First-principles data

Ni3Fe2Mn (#10), -1.5% isotropic strain within the (001) plane by GGA-PBEsol => theoretical band gap 0.00 eV
Nb2TaP3 (#43) by LAK (remark: doubtful: it includes the strain energy of another functional's geometry) => energy of formation -0.98 eV/atom
PtSnSe4 (#164) by PBE+D3(BJ) => energy of formation -0.36 eV/atom
Sn3HfO8 (#47), pressurized to 6 GPa by GGA-PBEsol => longest distance from O to its first shell of neighbours 2.192 Å, change in volume -2.487 %